Simulation summary

TPSS run on Sn₂Ge₂SSe₃ (space group Pm), under 4.5 GPa pressure finished: theoretical bandgap = 0.2 eV
mBJ run on Li₂HfO₃ (lithium hafnate) (space group C2/c) finished: theoretical bandgap = 6.1 eV
DFT (r2SCAN) run on Pa₃Sb₄ (space group I4̄3d), +0.5% strain applied along the [110] axis finished: theoretical bandgap = 0.0 eV
hybrid DFT (HSE06) run on PbCO₃ (lead carbonate) (space group R3m) finished: theoretical bandgap = 4.9 eV [experiment: PbCO3 (Pnma): band gap = 4.4 eV]
AM05 run on CoVSi (space group F4̄3m), +3% strain applied along the [001] axis finished: theoretical bandgap = 0.4 eV
hybrid DFT (HSE06) run on Zn₂PCl (space group P3m1), (0001) biaxial strain, ε = +2% finished: theoretical bandgap = 0.5 eV
hybrid DFT (HSE06) run on Ga₃In₅Te₈ (space group C2), +2.25% shear deformation between [100] and [010] finished: theoretical bandgap = 0.6 eV
r2SCAN+D3(BJ)-ATM+SOC run on LiNbO3-type magnesium metastannate, under 5 GPa pressure finished: theoretical bandgap = 3.5 eV [experiment: MgSnO3 (phase not stated): optical gap = 3.38 eV (film, direct allowed, spray-deposited from 1:1 Mg:Sn solution, annealed at 500 C, Tauc plot)]
hybrid DFT (HSE06) run on Hg₄SeTe₃ (space group R3m), (0001) biaxial strain, ε = -4.5% finished: theoretical bandgap = 0.0 eV
DFT (PBE) run on NbLuSe₄ (space group P6̄m2) finished: theoretical bandgap = 0.0 eV
HSE06@PBE run on Sr5As3H (space group P63/mcm) finished: theoretical bandgap = 1.3 eV
HSE03 run on SnHfTe₄, two-dimensional crystal finished: theoretical bandgap = 0.0 eV